ErMg₂S₃ (#164) by r²SCAN -> shear modulus 55 GPa, Young's modulus 136 GPa
GaHf2TaO8 (I-42m), (103) surface by GGA-PBEsol -> surface energy 1.39 J/m²
KSnSb (P3m1), temperature: 600, bands: hse06, carriers: electrons, doping: 19 by phonons at Γ and the response to a field (r2SCAN) -> static permittivity, as AMSET was given it 12.9, polar phonon's effective energy 15 meV
KBe₄AlAsP₃ (#44) by HSE -> computed least direct gap 1.44 eV
Ba₂AlSbTe₅ (#62) by r2SCAN+rVV10 -> static dielectric constant 13.6
LiCu (P6/mmm) by r²SCAN -> density 3.75 g/cm³, cohesive energy 2.65 eV/atom, states at Fermi level 0.298 per eV per atom
MgPo (#186) by AMSET without the carriers' screening of phonons (r2SCAN's bands fitted to HSE06's, with spin-orbit coupling) -> mobility of electrons at 900 K by AMSET 182 cm²/(V s), peak power factor with electrons at 900 K by AMSET 4.9 μW/(cm K²), Seebeck coefficient with 10¹⁹ electrons per cm³ at 900 K by AMSET -154 μV/K, peak figure of merit with electrons at 900 K for an assumed lattice 0.35, mobility of electrons at 900 K by AMSET along the second-best axis 176 cm²/(V s), rate at which polar phonons scatter electrons in the pure crystal at 900 K 84.5 per ps
AgHgGaTe₃ (#8) by r²SCAN -> formation energy -0.28 eV per atom
Er₂Mo₂O₇ (#1) by r2SCAN+U, at 300 K with vibrations -> volume at 300 K with vibrations by r2SCAN+U 12.39 Å³ per atom
Cs2GaP (Fmmm) by r²SCAN -> volume 37.6 Å³ per atom
Al₄As₂S₃ (#36) by r2SCAN+rVV10 -> density 2.92 g/cm³, cohesive energy 4.31 eV/atom
Sm4MgRh (F-43m) by r²SCAN -> width of the hyperbolic range of photon energy 0.00 eV, chroma C* 3, lightness L* 81, redness a* -2, yellowness b* 2, least plasma energy over polarisations 1.59 eV
Os₅Al₃ (#123) by r²SCAN -> formation energy -0.25 eV per atom
CaPtBi (#216) by r²SCAN -> contrast of the reflectance between polarisations at 633 nm 0 points, redness a* less yellowness b* 16
Pr2Fe2O3Te2 (I4/mmm) by HSE (remark: 4f levels left out) -> computed least direct gap 2.40 eV
NaBa₄Ga₂B₈O₁₈Br₃ (#102) by r2SCAN, for one domain at 0 K -> size of the longitudinal piezoelectric coefficient d along c 2.8 pC/N
Co₂PtAl₃ (#164) by r²SCAN -> bulk modulus 179 GPa
Sn2Ge3PI (Fdd2), temperature: 300 by Boltzmann equation in the hybrid HSE06 -> mean width of the phonons, as a share of their frequency, in HSE06 at 300 K 2.3 %, share of the lattice thermal conductivity that is tunnelling between modes at 300 K by the Boltzmann equation in HSE06 11.33 %
TlGaAl₂S₅ (#33), temperature: 300 by Boltzmann equation in PET-MAD, on a structure that the potential relaxed and DFT didn't -> mean lattice thermal conductivity at 300 K by the Boltzmann equation in a learned potential 0.46 W/(m K), lattice thermal conductivity in its best direction at 300 K by the Boltzmann equation in a learned potential 0.62 W/(m K), lattice thermal conductivity in its worst direction at 300 K by the Boltzmann equation in a learned potential 0.35 W/(m K), ratio of the best direction's lattice thermal conductivity to the worst's at 300 K by the Boltzmann equation in a learned potential 1.78, mean lattice thermal conductivity with one isotope of each element at 300 K by the Boltzmann equation in a learned potential 0.47 W/(m K), mean width of the phonons, as a share of their frequency, at 300 K by the Boltzmann equation in a learned potential 6.00 %
CsHgSb (#139) by HSE -> computed band gap 0.73 eV
PbNd₂S₄(112) (#122) by r²SCAN -> surface energy 0.60 J/m²
Cu₃Au (#139) by r²SCAN -> density 12.34 g/cm³, energy above competing phases -5 meV/atom, cohesive energy 3.81 eV/atom, states at Fermi level 0.28 per eV per atom
RbK₂InAs₂ (#57) by r2SCAN+rVV10 -> formation energy -0.61 eV per atom
PbSn3Te4 (Pm-3m), (310) surface by r2SCAN+rVV10 -> surface energy 0.37 J/m²
Sr₂ZnF₂ (#139) by r²SCAN -> shear modulus 17 GPa, Young's modulus 43 GPa
Na4Pd2O (P4/nmm), spin-orbit: if heavy by r²SCAN -> resistivity at 300 K of a square wire 8 nm wide in r2SCAN, with any correction for spin-orbit coupling 19.3 μΩ cm
Sb₅Se₈ (#216) by r2SCAN+rVV10, with independent particles -> film's extinction coefficient k at 193 nm 1.99, film's refractive index n at 193 nm 0.99, thickness for an optical density of 3 at 193 nm 57 nm
TiNbTe (P4/nmm) by r2SCAN+rVV10 -> magnetic moment 0.00 μB per atom
In₄SeS₄ (#87) by GGA-PBEsol -> shear modulus 30 GPa, Young's modulus 78 GPa
ordered ZnSe₀.₅S₀.₅ (#160) by r²SCAN -> bulk modulus 71 GPa
RaSiI (I-42m), no spin by r²SCAN -> formation energy -1.17 eV per atom
LiTi₃N₄ (#12), spin-orbit: if heavy by r²SCAN -> resistivity at 300 K of a square wire 8 nm wide in r2SCAN, with any correction for spin-orbit coupling 45.9 μΩ cm